Computed values

zinc-blende InP in F-43m, interstitial Pd, in the lowest form on its migration path by r²SCAN (remark: this method missed its lab check) -> minimum principal component of the elastic dipole tensor for q = 0 (positive = expansive) 4.1 eV, middle principal value of the elastic dipole tensor P_ij at q = 0 (positive = expands the crystal) 4.1 eV, largest eigenvalue of the defect force-dipole tensor at charge 0 (positive when the defect expands the lattice) 4.4 eV
monoclinic O2Zr in P21/c, pair made of gallium incorporated on the zirconium sublattice and germanium incorporated on the zirconium sublattice, in its lowest form at each charge by DD-r2SCAN (remark: not checked against measurements) -> min eig(P_ij), elastic dipole tensor, q = -1, E_F − E_VBM = 0 (positive for expansion) -19.8 eV, middle of the three eigenvalues of the elastic dipole P, charge state q = -1, Fermi level pinned at the VBM, P > 0 for expansion -6.5 eV, highest elastic dipole principal value for the defect with charge -1, Fermi level at the top of the valence band (expansion positive) 1.2 eV
cubic O3Y2, pair made of calcium incorporated on the yttrium sublattice and silicon incorporated on the yttrium sublattice, in its lowest form at each charge by r²SCAN (remark: the pair may not be bound; not checked against measurements) -> min eig(P_ij), elastic dipole tensor, q = -2, E_F − E_VBM = 0 (positive for expansion) -3.2 eV, middle of the three eigenvalues of the elastic dipole P, charge state q = -2, Fermi level pinned at the VBM, P > 0 for expansion -1.3 eV, highest elastic dipole principal value for the defect with charge -2, Fermi level at the top of the valence band (expansion positive) 14.0 eV
zinc-blende GaAs in F-43m, S on As's site next to Sn on Ga's site, in its lowest form at each charge by DD-r2SCAN (remark: the pair may not be bound) -> min eig(P_ij), elastic dipole tensor, q = +2, E_F − E_VBM = 0 (positive for expansion) 5.4 eV, middle of the three eigenvalues of the elastic dipole P, charge state q = +2, Fermi level pinned at the VBM, P > 0 for expansion 5.7 eV, highest elastic dipole principal value for the defect with charge +2, Fermi level at the top of the valence band (expansion positive) 5.7 eV
alpha-quartz O2Si in P3221, pair made of zirconium incorporated on the silicon sublattice and a silicon-site vacancy, in its lowest form at each charge by DD-r2SCAN (remark: not checked against measurements) -> minimum principal component of the elastic dipole tensor for q = 0 (positive = expansive) -6.5 eV, middle principal value of the elastic dipole tensor P_ij at q = 0 (positive = expands the crystal) 3.0 eV, largest eigenvalue of the defect force-dipole tensor at charge 0 (positive when the defect expands the lattice) 4.4 eV
3C-CSi, gold incorporated on the silicon sublattice, in its lowest form at each charge by r²SCAN (remark: the spin is unsure; not checked against measurements) -> min eig(P_ij), elastic dipole tensor, q = +1, E_F − E_VBM = 0 (positive for expansion) 7.3 eV, middle of the three eigenvalues of the elastic dipole P, charge state q = +1, Fermi level pinned at the VBM, P > 0 for expansion 13.6 eV, highest elastic dipole principal value for the defect with charge +1, Fermi level at the top of the valence band (expansion positive) 13.6 eV
cubic AsB, interstitial hafnium, in the lowest form on its migration path by GGA-PBEsol (remark: not checked against measurements) -> minimum principal component of the elastic dipole tensor for q = 0 (positive = expansive) 12.3 eV, middle principal value of the elastic dipole tensor P_ij at q = 0 (positive = expands the crystal) 12.3 eV, largest eigenvalue of the defect force-dipole tensor at charge 0 (positive when the defect expands the lattice) 43.5 eV
ferroelectric orthorhombic HfO2, pair made of carbon incorporated on the oxygen sublattice and lanthanum incorporated on the hafnium sublattice, in its lowest form at each charge by HSE (remark: the supercell may bias an open shell's anisotropy; not checked against measurements) -> minimum principal component of the elastic dipole tensor for q = 0 (positive = expansive) 16.0 eV, middle principal value of the elastic dipole tensor P_ij at q = 0 (positive = expands the crystal) 20.6 eV, largest eigenvalue of the defect force-dipole tensor at charge 0 (positive when the defect expands the lattice) 33.6 eV
alpha-quartz GeO2, interstitial tin, in the lowest form on its migration path by HSE (remark: not checked against measurements) -> min eig(P_ij), elastic dipole tensor, q = +2, E_F − E_VBM = 0 (positive for expansion) 1.2 eV, middle of the three eigenvalues of the elastic dipole P, charge state q = +2, Fermi level pinned at the VBM, P > 0 for expansion 3.9 eV, highest elastic dipole principal value for the defect with charge +2, Fermi level at the top of the valence band (expansion positive) 10.8 eV
hafnon (HfO4Si), pair made of boron incorporated on the silicon sublattice and phosphorus incorporated on the silicon sublattice, in its lowest form at each charge by HSEsol (remark: the supercell may bias an open shell's anisotropy; not checked against measurements) -> min eig(P_ij), elastic dipole tensor, q = +1, E_F − E_VBM = 0 (positive for expansion) -20.9 eV, middle of the three eigenvalues of the elastic dipole P, charge state q = +1, Fermi level pinned at the VBM, P > 0 for expansion -11.7 eV, highest elastic dipole principal value for the defect with charge +1, Fermi level at the top of the valence band (expansion positive) -6.0 eV
hexagonal La2O3 in P-3m1, pair made of hafnium incorporated on the lanthanum sublattice and an oxygen-site vacancy, in its lowest form at each charge by r²SCAN (remark: not checked against measurements) -> min eig(P_ij), elastic dipole tensor, q = +1, E_F − E_VBM = 0 (positive for expansion) -6.9 eV, middle of the three eigenvalues of the elastic dipole P, charge state q = +1, Fermi level pinned at the VBM, P > 0 for expansion -5.0 eV, highest elastic dipole principal value for the defect with charge +1, Fermi level at the top of the valence band (expansion positive) 0.2 eV
GaP, pair made of oxygen incorporated on the phosphorus sublattice and zinc incorporated on the gallium sublattice, in its lowest form at each charge by r²SCAN (remark: the pair may not be bound; not checked against measurements) -> min eig(P_ij), elastic dipole tensor, q = -2, E_F − E_VBM = 0 (positive for expansion) -15.4 eV, middle of the three eigenvalues of the elastic dipole P, charge state q = -2, Fermi level pinned at the VBM, P > 0 for expansion -10.5 eV, highest elastic dipole principal value for the defect with charge -2, Fermi level at the top of the valence band (expansion positive) 1.6 eV
C in Fd-3m, pair made of substitutional aluminum and substitutional germanium, in its lowest form at each charge by r²SCAN -> min eig(P_ij), elastic dipole tensor, q = +1, E_F − E_VBM = 0 (positive for expansion) 20.2 eV, middle of the three eigenvalues of the elastic dipole P, charge state q = +1, Fermi level pinned at the VBM, P > 0 for expansion 64.9 eV, highest elastic dipole principal value for the defect with charge +1, Fermi level at the top of the valence band (expansion positive) 64.9 eV
cubic O3Sc2 in Ia-3, pair made of magnesium incorporated on the scandium sublattice and magnesium incorporated on the scandium sublattice, in its lowest form at each charge by r²SCAN (remark: not checked against measurements) -> minimum principal component of the elastic dipole tensor for q = 0 (positive = expansive) -9.4 eV, middle principal value of the elastic dipole tensor P_ij at q = 0 (positive = expands the crystal) -1.2 eV, largest eigenvalue of the defect force-dipole tensor at charge 0 (positive when the defect expands the lattice) 2.8 eV
alpha-Al2O3 in R-3c, Hf on Al's site next to Si on Al's site, in its lowest form at each charge by HSE (remark: not checked against measurements) -> minimum principal component of the elastic dipole tensor for q = 0 (positive = expansive) 22.7 eV, middle principal value of the elastic dipole tensor P_ij at q = 0 (positive = expands the crystal) 28.9 eV, largest eigenvalue of the defect force-dipole tensor at charge 0 (positive when the defect expands the lattice) 28.9 eV
SeZn, arsenic incorporated on the selenium sublattice, in its lowest form at each charge by r²SCAN (remark: not checked against measurements) -> minimum principal component of the elastic dipole tensor for q = 0 (positive = expansive) -2.9 eV, middle principal value of the elastic dipole tensor P_ij at q = 0 (positive = expands the crystal) 1.6 eV, largest eigenvalue of the defect force-dipole tensor at charge 0 (positive when the defect expands the lattice) 1.6 eV
Ge, pair made of substitutional carbon and substitutional nitrogen, in its lowest form at each charge by r²SCAN -> min eig(P_ij), elastic dipole tensor, q = -2, E_F − E_VBM = 0 (positive for expansion) -16.7 eV, middle of the three eigenvalues of the elastic dipole P, charge state q = -2, Fermi level pinned at the VBM, P > 0 for expansion -5.2 eV, highest elastic dipole principal value for the defect with charge -2, Fermi level at the top of the valence band (expansion positive) 4.3 eV
TeZn, pair made of aluminum incorporated on the zinc sublattice and aluminum incorporated on the zinc sublattice, in its lowest form at each charge by HSE (remark: the pair may not be bound; not checked against measurements) -> min eig(P_ij), elastic dipole tensor, q = +2, E_F − E_VBM = 0 (positive for expansion) 4.0 eV, middle of the three eigenvalues of the elastic dipole P, charge state q = +2, Fermi level pinned at the VBM, P > 0 for expansion 4.2 eV, highest elastic dipole principal value for the defect with charge +2, Fermi level at the top of the valence band (expansion positive) 4.2 eV
GaN, pair made of lithium incorporated on the gallium sublattice and manganese incorporated on the gallium sublattice, in its lowest form at each charge by HSE (remark: not checked against measurements) -> minimum principal component of the elastic dipole tensor for q = 0 (positive = expansive) -2.9 eV, middle principal value of the elastic dipole tensor P_ij at q = 0 (positive = expands the crystal) -1.2 eV, largest eigenvalue of the defect force-dipole tensor at charge 0 (positive when the defect expands the lattice) 0.2 eV
CaF2 in Fm-3m, interstitial lanthanum, in the lowest form on its migration path by HSE (remark: not checked against measurements) -> min eig(P_ij), elastic dipole tensor, q = +3, E_F − E_VBM = 0 (positive for expansion) 21.2 eV, middle of the three eigenvalues of the elastic dipole P, charge state q = +3, Fermi level pinned at the VBM, P > 0 for expansion 21.2 eV, highest elastic dipole principal value for the defect with charge +3, Fermi level at the top of the valence band (expansion positive) 23.0 eV
diamond cubic Si in Fd-3m, Bi on Si's site next to a vacancy of Si, in its lowest form at each charge by r²SCAN (remark: the spin is unsure) -> minimum principal component of the elastic dipole tensor for q = 0 (positive = expansive) -2.1 eV, middle principal value of the elastic dipole tensor P_ij at q = 0 (positive = expands the crystal) 1.6 eV, largest eigenvalue of the defect force-dipole tensor at charge 0 (positive when the defect expands the lattice) 3.5 eV
Ta in Im-3m, Cr on Ta's site next to a vacancy of Ta, in the lowest form on its migration path by RPBE (remark: the same calculation in PBEsol missed its lab check) -> lowest eigenvalue of the elastic dipole tensor (positive for lattice expansion) -17.6 eV, intermediate principal elastic dipole component (sign convention: positive = expansive) -17.2 eV, highest principal component of the elastic dipole tensor, P_max (positive for expansion of the host) -17.2 eV